First-principles data

K2NaScF6, (100) film, about 12 Å thick by DFT-r2SCAN => valence band maximum below the vacuum level 7.12 eV
Y3Sc2AlN6 (space group C2/m), (010) surface, 4.9 Å film by HISS => valence band maximum below the vacuum level 3.13 eV
HgAg₂GeS₃Se(010) surface (space group Cm), 4.0 Å thick by DFT-PBEsol => valence band maximum below the vacuum level 5.93 eV
barium zincate(010) surface (space group Pna2₁), 7.3 Å thick by PBEsol+D3(BJ) => valence band maximum below the vacuum level 3.50 eV
In2PAs (space group Pmc21), (010) surface, 14.6 Å film by DFT-PBEsol => valence band maximum below the vacuum level 4.88 eV
tungsten ditelluride (space group P6̄m2), free-standing 2D crystal, 2-layer-thick film by LDA+SOC => valence band maximum below the vacuum level 4.72 eV
ordered Hg₀.₇₅Zn₀.₂₅S, (010)-oriented slab, about 8 Å thick, orientation given in the ordered crystal's axes, with selenium in place of the outermost sulfur by DFT-r2SCAN => valence band maximum below the vacuum level 5.67 eV
half-Heusler PbPtHf(110) surface (space group F4̄3m), 4.5 Å thick by HISS => valence band maximum below the vacuum level 4.21 eV
VBa₂O₄(001) surface (space group I4/mmm), 19.9 Å thick by DFT-HSE06 (remark: doubtful: this k-mesh is coarse for a metal) => valence band maximum below the vacuum level 2.54 eV
CdK₂GeSe₄(100) surface (space group I4̄2m), 7.9 Å thick by r²SCAN+D3(BJ) => valence band maximum below the vacuum level 6.03 eV
CaAl2Si2-type Mg₂BaAs₂(112̄0) surface, 6.7 Å thick by DFT-r2SCAN => valence band maximum below the vacuum level 3.92 eV
ordered CdS₀.₄Se₀.₆(100) surface (space group C2), 4.7 Å thick by DFT-PBEsol => valence band maximum below the vacuum level 5.94 eV
BaCuBi (space group P-6m2), (11-20) surface, 11.6 Å film by r²SCAN+SOC => valence band maximum below the vacuum level 3.12 eV
Bi2STeI2 (space group Pm), sheet, 1 layer by DFT (LDA) (remark: doubtful) => valence band maximum below the vacuum level 6.34 eV
MoWS₃Te (space group Pm), free-standing 2D crystal, 1L by r²SCAN+D3(BJ) (remark: doubtful) => valence band maximum below the vacuum level 5.06 eV
CdInSbSe, (11-20) film, about 9 Å thick (on the ordered crystal's own axes) by PBEsol+D3 => valence band maximum below the vacuum level 5.09 eV
Al₄GaP₂As₃(100) surface (space group Imm2), 7.9 Å thick by DFT-PBEsol => valence band maximum below the vacuum level 5.40 eV
RbLiPdF6 (space group P312), (11-20) surface, 5.2 Å film by BEEF-vdW => valence band maximum below the vacuum level 7.97 eV
SnGeO4 (space group Pmmm), (100) surface, 7.6 Å film by HSE03 => valence band maximum below the vacuum level 7.46 eV
SnPb₄S₅(112̄0) surface (space group R3̄m), 4.2 Å thick by DFT-HSE06 => valence band maximum below the vacuum level 5.06 eV
Sr₂AsI(112̄0) surface (space group R3̄m), 18.2 Å thick by PBEsol+D3 => valence band maximum below the vacuum level 3.18 eV
aluminum nitride(110) surface (space group P4₂/mnm), 9.4 Å thick by DFT-PBEsol => valence band maximum below the vacuum level 5.64 eV; vs experimental value: AlN (P63mc): ionisation energy = 9.5 eV (air-exposed epitaxial film, unchanged after sputter and anneal, synchrotron ARUPS)
scandium(III) telluride(010) surface (space group C2/m), 6.1 Å thick by r²SCAN+SOC => valence band maximum below the vacuum level 4.96 eV
GaSF, free-standing 2D crystal by r²SCAN+D3(BJ) (remark: doubtful) => valence band maximum below the vacuum level 7.37 eV
AgLaSeTe(112̄0) surface (space group R3̄m), 7.1 Å thick by HISS => valence band maximum below the vacuum level 5.13 eV
ZrTiO4 (space group P-421m), (100) surface, 4.7 Å film by HSE12 => valence band maximum below the vacuum level 9.17 eV
M'-ytterbium tantalate(010) surface, 5.3 Å thick by DFT-HSE06 (remark: 4f levels left out) => valence band maximum below the vacuum level 8.93 eV
AlInSrTe₄(100) surface (space group P4/nbm), 8.2 Å thick by DFT-r2SCAN => valence band maximum below the vacuum level 5.85 eV
LiP (space group P21/c), (010) surface, 4.9 Å film by DFT-r2SCAN => valence band maximum below the vacuum level 4.30 eV
AlGaIn₃Sb₅(100) surface (space group Imm2), 9.0 Å thick by DFT-PBEsol => valence band maximum below the vacuum level 4.59 eV
Hg₂Cd₂MgTe₅(112̄0) surface (space group R3m), 9.2 Å thick by r²SCAN+D4 => valence band maximum below the vacuum level 5.45 eV
Cs₂PoI₆(111) surface (space group Fm3̄m), 6.8 Å thick by DFT-PBEsol => valence band maximum below the vacuum level 5.86 eV